formula; symmetry; case; theory; remark; result
NiRu₃(112̄0) surface; P6̄m2, hexagonal; slab thickness = 6.7 Å; HSE06; -; density of states within about 0.2 eV of the Fermi level 0.760 states/eV per atom
Al₂AgSrSi(100) surface; Imm2, orthorhombic; slab thickness = 8.4 Å; HSE06; -; computed band gap 0.00 eV
In₂MnZr₆; P6̄2m, hexagonal; neutral In_Zr center (14-fold site), 27 atoms per supercell, pure elements as reference; r2SCAN+rVV10; -; formation energy -0.04 eV
Al₄InN₂P₃; R3m, rhombohedral; -; PBEsol; -; formation energy -0.49 eV per atom
In₂Ni₄Sr; I4/mcm, tetragonal; -; r2SCAN; -; density of states within about 0.4 eV of the Fermi level 0.864 states/eV per atom
KHBr₂; I4/mcm, tetragonal; Se_Br center, sublattice concentration 1/16; PBEsol; -; substitution energy 2.51 eV
Sr2MgRhO6; I4/m; (100) surface, 5.5 Å film; HSE06; not the ground state; ionization potential 5.67 eV
PdFeSb₄; P2₁/c, monoclinic; -; r2SCAN; -; shortest distance between two atoms 2.492 Å
Ga₂Li₂SeS₃; C2, monoclinic; -; PBEsol; -; "onset of strong absorption (10 per μm) 3.351 eV; reflectance at 589 nm 19.93 %; refractive index at 589 nm 2.613; extinction coefficient at 589 nm 0.000; refractive index at 193 nm 2.272; extinction coefficient at 193 nm 1.780"
ordered InAs₀.₄Sb₀.₆(010) surface; Imm2, orthorhombic; slab thickness = 11.2 Å; PBEsol; -; ionization potential 4.69 eV
Mo₃NbSe₆Te₂; P3m1, trigonal; neutral Seᵢ center, calculated in a cell of 36 atoms; r2SCAN; -; density of states within about 0.4 eV of the Fermi level 0.251 states/eV per atom
HfRhPdSn; F-43m; (110) surface, 4.6 Å film; r2SCAN+SOC; doubtful: it includes the strain energy of another functional's geometry; surface energy 1.33 J/m²